r2SCAN meta-GGA gives ZrTi3O8 (space group Pm) (-2.4% uniaxial strain along [010]) (remark: doubtful) a conduction-band effective mass of 4.67 m_0.
DFT (PBEsol) gives cubic Pb1 Si1 Tm3 (space group Pm-3m, cubic) an E_f of -0.30 eV per atom.